formula & symmetry & theory & remark & density of states within about 0.2 eV of the Fermi energy [states/eV per atom] \\
\hline
Ta$_2$Nb$_3$N$_5$ & R-3m & MS2 & - & 0.433 \\
AgCdN & P63/mmc & r²SCAN & doubtful & 0.114 \\